At the r2SCAN+rVV10 level, the reaction O-AlH2(NMe3)* + H2O → O-AlH(OH)(NMe3)* + H2 (co-reactant's ligand exchange; following O-H* + AlH3(NMe3) → O-AlH2(NMe3)* + H2; the grafted Al is bonded to one O and one OH of the surface) on hydroxylated α-Al<sub>2</sub>O<sub>3</sub>(0001) with 15.3 bridging OH per nm² (1.37 nm² cell) shows a ZPE(TS) − ZPE(adsorbed reactants) of -0.12 eV, a ΔZPE (separated reactants → transition state) of -0.02 eV, a ΔE<sub>ZPE</sub> for reactant adsorption before reaction of 0.10 eV and a ΔZPVE from isolated reactants to isolated products of -0.14 eV.
At the r2SCAN+rVV10 level, the reaction F* + H* → HF(g) (recombinative desorption) at facing atoms of two dimer rows (Ge-F and Ge-H) on (001)-oriented Si with an otherwise H-saturated 2×1 surface reconstruction (2.36 nm² cell) shows a ΔZPE of the activation barrier of -0.11 eV.
According to r2SCAN+rVV10, the reaction Si-H* + SiH2(NEt2)2 → Si-NEt2* + SiH3(NEt2) (ligand's swap with surface hydrogen) on Si(100)-(2×1), with one H on each dimer atom (1.18 nm² cell) (remark: crowded by its periodic images) has a ZPE(TS) − ZPE(adsorbed reactants) of 0.00 eV and a ΔZPE (separated reactants → transition state) of 0.00 eV.
At the r2SCAN+rVV10 level, the reaction H2O → OH* + H* (dissociative adsorption) on clean aluminum (111) surface (1.10 nm² cell) shows a difference in zero-point energy between the transition state and the adsorbed state of -0.20 eV, a ZPE(TS) − ZPE(separated reactants) of -0.13 eV, a ΔE<sub>ZPE</sub> of adsorption, prior to reaction of 0.07 eV and a zero-point vibrational energy (ZPVE) correction to the reaction energy of the product relative to the separated reactants of -0.09 eV.